{"compound": "TiPt4", "space_group": "R-3m", "method": "EAM (force field)", "shear modulus (Hill average) [GPa]": 48.83, "Young's modulus (Hill average) [GPa]": 136.4, "elastic constant C11 [GPa]": 301.9, "elastic constant C12 [GPa]": 190.6, "elastic constant C13 [GPa]": 174.0, "elastic constant C33 [GPa]": 295.2}
{"compound": "CrRu2ZnGa", "space_group": "P4/mmm", "system": "1 + 1 superlattice", "method": "MACE-MPA-0 (machine-learned potential)", "volume [Å³ per atom]": 13.7}
{"compound": "Hf2Ga", "space_group": "I4/mcm", "method": "LAK", "reflectance at 589 nm [%]": 40.82, "refractive index at 589 nm": 2.652, "extinction coefficient at 589 nm": 2.142, "refractive index at 193 nm": 2.603, "extinction coefficient at 193 nm": 1.805}
{"compound": "VZnGa2", "space_group": "I-4m2", "method": "r2SCAN", "energy of formation [eV per atom]": -0.14}
{"compound": "MnSeTe", "system": "two-dimensional (2D) nanosheet", "method": "mTASK", "net moment [μB per atom]": 1.04}
{"compound": "Sr2Pd4ZnGe3", "space_group": "P-4m2", "method": "r2SCAN", "lattice constant a [Å]": 4.424, "lattice constant c [Å]": 10.06, "density [g/cm³]": 7.456, "mean distance to the nearest neighbour [Å]": 2.693, "mean distance from Pd to its 4 nearest neighbours [Å]": 2.540}
{"compound": "UAsSe", "space_group": "P4/nmm", "method": "HSE06", "density of states within about 0.4 eV of the Fermi level [states/eV per atom]": 0.387, "spin polarisation near the Fermi level [%]": 67.50, "largest spin moment on one atom [μB]": 2.358, "experiment": "ordered moment = 1.5 μB (ZrSiS type, for U)"}
{"compound": "Ti2Fe3As2", "space_group": "R3m", "method": "PBEsol", "hole mass (harmonic mean over directions) [m_e]": 0.622}
{"compound": "YSn", "space_group": "Cmcm", "method": "r2SCAN", "density of states within about 0.4 eV of the Fermi level [states/eV per atom]": 0.509}
{"compound": "HfZrTiN", "space_group": "Cm", "system": "1 + 1 superlattice", "method": "r2SCAN", "density of states within about 0.4 eV of the Fermi level [states/eV per atom]": 0.660}
{"compound": "ordered Ta1.5Nb1.5Zn", "space_group": "R32", "system": "1 + 1 superlattice", "method": "r2SCAN", "density of states within about 0.4 eV of the Fermi level [states/eV per atom]": 1.179}
{"compound": "L12 ZrIr3", "space_group": "Pm-3m", "method": "vdW-DF-C09", "density of states within about 0.4 eV of the Fermi level [states/eV per atom]": 0.747}
{"compound": "TiW", "space_group": "Pm-3m", "method": "TM", "volume [Å³ per atom]": 15.8}
{"compound": "CaBi2O4", "space_group": "C2/m", "method": "LDA", "volume [Å³ per atom]": 16.3}
{"compound": "HfTaSi", "space_group": "Ima2", "method": "r2SCAN", "volume [Å³ per atom]": 17.1}
{"compound": "Ti4NiPt", "space_group": "P4/nmm", "system": "2 + 2 superlattice", "method": "HSE06", "energy of formation [eV per atom]": -0.52}